Calculated properties

Compound & System & Functional & Remark & Result \\
\hline
transition state of the gas-phase reaction Al(CH3CH(CH3)O)(CH3)2 + Si(OH)(CH3)(OSiH3)2 → Al(OSi(CH3)(OSiH3)2)(CH3CH(CH3)O)(CH3) + CH4 & singlet path; second reactant: a molecular model of a silanol beside a methyl; surface modeled: a low-k organosilicate & ωB97X-D3(BJ) & - & length of the forming H–C bond 1.52 Å; Mayer bond order of the forming H-C bond 0.36 \\
saddle point for the gas-phase Ga(C2H5)3 + HCOOH → Ga(C2H5)2(HCOO) + C2H6 protonolysis reaction & on the singlet surface & ωB97X-D3(BJ) & - & length of the forming H–C bond 1.46 Å; Mayer bond order of the forming H-C bond 0.38 \\
activated complex in the gas-phase addition reaction between MoO2Br2 and CH4 that gives Mo(CH3O)(OH)Br2 & on the singlet surface & ωB97X-D3(BJ) & - & breaking H–C bond length 1.70 Å; Mayer bond order of the scissile hydrogen–carbon bond 0.27; length of the forming H–O bond 1.05 Å; Mayer bond order of the forming H-O bond 0.73; length of the forming C–O bond 1.95 Å; Mayer bond order of the forming C-O bond 0.47 \\
transition state of the gas-phase reaction Al(CH3CH(CH3)O)(CH3)2 + HOSiH2OSiH2OH → Al(OSiH2OSiH2OH)(CH3CH(CH3)O)(CH3) + CH4 & singlet path; second reactant: a molecular model of a pair of neighbouring silanols; surface modeled: silica & ωB97X-D3(BJ) & - & length of the forming H–C bond 1.50 Å; Mayer bond order of the forming H-C bond 0.37 \\
transition state of the gas-phase protolysis CoCp2 + HI → CoCpI + CpH & doublet path, step 2 of 2 & ωB97X-D3(BJ) & - & d(H–C) for the bond formed by the reaction 1.10 Å; MBO(H–C) for the bond formed during the reaction 0.88 \\
product complex of the gas-phase silylation InCp + SiH4 → In(SiH3) + CpH & total electron spin 0 & ωB97X-D3(BJ) & - & d(H–C) for the bond formed by the reaction 1.10 Å; MBO(H–C) for the bond formed during the reaction 0.92 \\
reactant complex of the gas-phase reaction HfCp2Cl2 + Si(OH)(NH2)3 → Hf(OSi(NH2)3)CpCl2 + CpH & singlet; second reactant: a molecular model of a silanol on nitride; surface modeled: silicon nitride & ωB97X-D3(BJ) & - & d(H–C) for the bond formed by the reaction 2.94 Å; MBO(H–C) for the bond formed during the reaction 0.00 \\
gas-phase silylation TS for Al(CH3)2Cl + SiHCl3 → Al(SiCl3)(CH3)Cl + CH4 & on the singlet surface & ωB97X-D3(BJ) & - & length of the forming H–C bond 1.51 Å; Mayer bond order of the forming H-C bond 0.30 \\
reactant complex of the gas-phase protolysis Rh(cod)Cp + HCOOH → Rh(HCOO)(cod) + CpH & singlet; cod: 1,5-cyclooctadiene & ωB97X-D3(BJ) & - & d(H–C) for the bond formed by the reaction 2.65 Å; MBO(H–C) for the bond formed during the reaction 0.00 \\
entrance-channel complex of the gas-phase MoO2Br2 + HCHO → Mo(HCOO)(OH)Br2 addition & total electron spin 0 & ωB97X-D3(BJ) & - & length of the H–C bond that is cleaved in the reaction 1.11 Å; Mayer bond order for the hydrogen–carbon bond that undergoes cleavage in the reaction 0.93; d(H–O) for the bond formed by the reaction 2.43 Å; MBO(H–O) for the bond formed during the reaction 0.00; d(C–O) for the bond formed by the reaction 4.98 Å; MBO(C–O) for the bond formed during the reaction 0.00 \\
product complex of the gas-phase reaction HfCp2Cl2 + Si(OH)2(OSiH3)2 → Hf(OSi(OH)(OSiH3)2)CpCl2 + CpH & singlet; second reactant: a molecular model of a geminal silanol; surface modeled: silica & ωB97X-D3(BJ) & - & d(H–C) for the bond formed by the reaction 1.10 Å; MBO(H–C) for the bond formed during the reaction 0.91 \\
transition state of the gas-phase reaction HfCpCl3 + SiH3NHSiH3 → Hf(N(SiH3)2)Cl3 + CpH & singlet path; second reactant: a molecular model of an imide bridge; surface modeled: silicon nitride & ωB97X-D3(BJ) & another of the model's groups binds in the highest saddle, which may lie too low & length of the forming H–C bond 1.35 Å; Mayer bond order of the forming H-C bond 0.55 \\
gas-phase reaction Hf(N(CH3)2)3Cp + Si(NH2)4 → Hf(NHSi(NH2)3)(N(CH3)2)3 + CpH & second reactant: a molecular model of an amino group; surface modeled: silicon nitride & ωB97X-D3(BJ) & - & length of the new hydrogen–carbon bond in the second reaction product 1.11 Å; H-C Mayer BO (bond formed, product 2) 0.92 \\
product complex of the gas-phase protolysis Ru(C2H5)Cp(CO)2 + N2H4 → Ru(NH2NH)(C2H5)(CO)2 + CpH & total electron spin 0 & ωB97X-D3(BJ) & - & d(H–C) for the bond formed by the reaction 1.10 Å; MBO(H–C) for the bond formed during the reaction 0.90 \\
the transition state of the gas-phase protolysis Si(CH3)3(N(CH3)2) + HCl → SiCl(CH3)2(N(CH3)2) + CH4 & singlet path & ωB97X-D3(BJ) & - & length of the forming H–C bond 1.23 Å; Mayer bond order of the forming H-C bond 0.55 \\
the gas-phase reaction Al(CH3)3 + Si(OH)(OSiH3)3 → Al(OSi(OSiH3)3)(CH3)2 + CH4 & second reactant: a molecular model of a lone silanol; surface modeled: silica & ωB97X-D3(BJ) & - & length of the new hydrogen–carbon bond in the second reaction product 1.10 Å; H-C Mayer BO (bond formed, product 2) 1.00 \\